First-principles data

ferroelectric orthorhombic hafnium(IV) oxide, As interstitial defect by DD-RSH-CAM (remark: the guest may have taken a host atom's site) → distance from the As atom to its nearest neighbour, Hf (charge -3) 2.46 Å